Calculated properties

low quartz (SiO₂), Sn–As complex (Sn_Si–As_Si), charge +1, atom: O with 1 As at 1.67 Å and 1 Sn at 2.00 Å, 1.7 Å from the defect
functional: r²SCAN
ground-state q_Bader(O): -1.17 e
Bader charge difference Δq of O (defective minus pristine crystal): 0.45 e

HfZrO4 in Pc, interstitial O next to interstitial O, polar orthorhombic phase, Hf and Zr in alternate (001) planes, charge +1, spin 1/2, about C1 symmetry, nucleus: O with 1 O at 1.32 Å, 2 Hf at 2.15 to 2.20 Å and 1 Zr at 2.82 Å, part of the defect, 1.32 Å from the atom with the most spin
functional: HSE
remark: this charge is never the stable one
oxygen-17 hyperfine interaction tensor eigenvalue closest to zero: 27.1 MHz
¹⁷O principal hyperfine coupling constant (middle by magnitude): 31.5 MHz
largest-magnitude principal value of the ¹⁷O hyperfine tensor: -151 MHz
core contribution to the ¹⁷O Fermi contact term: 48.5 MHz

gas-phase reaction ZrMe4 + NH3 → ZrMe3(NH2) + CH4
functional: PBE0-D3(BJ)
remark: not checked against measurements; the barrier from the reactants' complex may be much higher
enthalpy of activation at 298 K (one step, relative to separated reactants): 23.2 kJ/mol
ΔS‡ (298 K, 1 bar), one step, relative to separated reactants: -140 J/(mol K)

the reaction Ru(CH2CHCHCH2)(PhEt)* → Ru(cyclo[C(CH2CH2)CHCHCHCHCH])(CH2CHCHCH2)* + H* on Ru(10-15), PhEt: ethylbenzene
functional: RPBE//rev-vdW-DF2
remark: this method puts whole depositions too far uphill; a bond is so stretched that an adsorbate may be little more than its pieces
surface reaction energy ΔE, each adsorbate in its own cell: -1.01 eV

the reaction cyclo[CCHCHCHCH]* → cyclo[CCHCCHCH]* + H* on N-terminated ε-TaN(10-11)
functional: optB88-vdW//rev-vdW-DF2
remark: the same calculation in rev-vdW-DF2 missed its lab check
reaction barrier measured from the adsorbed reactant: 1.80 eV

AuAl2 in Fm-3m, Au on Al's site
functional: LAK + defect scattering theory
remark: not checked against measurements; spin-orbit coupling would change it
residual resistivity per atomic percent in the dilute limit: 5.31 μΩ cm per at.%

MoF₆* + SiH₃* → MoF₅* + SiH₃F* on Mo₃Si(110) (Si termination)
functional: r2SCAN+rVV10//rev-vdW-DF2
remark: the same calculation in rev-vdW-DF2 missed its lab check; DFT didn't follow the whole path; further bonds break past the saddle
barrier height from the separately adsorbed reactants: 0.58 eV

LaPt₄In in F4̄3m, no. 216, r2SCAN-relaxed structure
functional: PBEsol + Boltzmann transport with a constant mean free path
remark: the same calculation in r2SCAN missed its lab check; the mean Hall coefficient's sign depends on the scattering that is assumed
normal Hall coefficient at 295 K (low field, negative for n-type conduction): -0.540 ×10⁻¹⁰ m³/C

gas-phase dissociative electron attachment e⁻ + SnMeBr3 → SnMeBr2⁻ + Br
functional: B2GP-PLYP-D3(BJ)//ωB97X-D3(BJ)
remark: not checked against measurements
0 K thermochemical limit for the reaction: 0.01 eV

Al in Fm3̄m, no. 225, (111) cleavage through a layer of substitutional Ta on Al sites, tantalum sheet concentration 3.63/nm², equivalent to 1 in every 4 primitive planar cells, neutral supercell, split at an interlayer distance of 2.30 Å
functional: r²SCAN
unrelaxed separation energy at an opening displacement of 0.25 Å: 0.165 J/m2
unrelaxed separation energy at an opening displacement of 0.45 Å: 0.452 J/m2
unrelaxed separation energy at an opening displacement of 0.52 Å: 0.562 J/m2
unrelaxed separation energy at an opening displacement of 0.65 Å: 0.767 J/m2
unrelaxed separation energy at an opening displacement of 0.9 Å: 1.121 J/m2
unrelaxed separation energy at an opening displacement of 1.4 Å: 1.626 J/m2

BBr(a) → B(a) + Br(a) dissociation step on the W(110) facet
functional: RPBE//rev-vdW-DF2
remark: not checked against measurements
surface reaction energy ΔE, each adsorbate in its own cell: -0.52 eV

amorphous In-Ga-Zn oxide (In:Ga:Zn = 2:2:1), Zn atom (bonded to 4 O at 1.96 to 2.06 Å), defect-free, quenched sample 2
functional: r2SCAN with semicore states
remark: such values missed their lab check; a learned potential made the glass
C_Q (e²qQ/h) of ⁶⁷Zn: 12.9 MHz

gaseous Zn(NH2)2, name: diamidozinc
functional: ωB97X-D3(BJ)
Zn–N distance (center to ligand): 1.812 Å
angle between two Zn–N bonds: 175 °

Si₂ON₂ in Cmc2₁, no. 36, Cr-on-Si substitution
functional: r²SCAN
Q_Bader(Cr), q = +2: 2.02 e
Q_Bader(Cr), q = +1: 1.96 e
Q_Bader(Cr), q = 0: 1.88 e
Q_Bader(Cr), q = -1: 1.71 e
Q_Bader(Cr), q = -2: 1.38 e
Q_Bader(Cr), q = -3: 1.36 e

amorphous HfO₂ with 6.7 OH groups/nm², C atom (in C4H10Al; bonded to 2 H, C and Al; one of 2 alike) of the adsorbed product of the step O-H* + AlEt3 → O-AlEt2* + C2H6, at a coverage of 0.84/nm²
functional: PBEsol ΔSCF on r2SCAN+rVV10 geometries
remark: its lab check passed, but had no case like this; one small patch, and a learned potential made the glass; the product may have lower forms
binding energy Eb of the carbon 1s level with respect to the vacuum level of the surface without adsorbates (calibrated to one measured line): 287.64 eV

monolayer α-In₂Se₃, at -1% biaxial strain, in a form with sixfold metals and the middle anion moved along a lattice vector, on the polar form's lattice
functional: LDA
remark: not checked against measurements
total energy minus that of the polar structure: -44.05 meV per 5-atom cell